Simulation summary

crystal & system & method & result \\
\hline
gaseous (CF3CO)2O & name: trifluoroacetic anhydride & ωB97X-D3(BJ) & minimum Hirshfeld atomic charge q(F) -0.08 e; highest Hirshfeld charge on any F atom -0.06 e; minimum Hirshfeld atomic charge q(C) 0.22 e; highest Hirshfeld charge on any C atom 0.24 e; minimum Hirshfeld atomic charge q(O) -0.19 e; highest Hirshfeld charge on any O atom -0.10 e \\
gaseous CF3CHO & name: trifluoroacetaldehyde & ωB97X-D3(BJ) & minimum Hirshfeld atomic charge q(F) -0.08 e; highest Hirshfeld charge on any F atom -0.06 e; Hirshfeld net atomic charge of the C with no bonded H neighbors 0.21 e; Hirshfeld fragment charge q(CH) 0.20 e; q$_{Hirshfeld}$(O) -0.19 e \\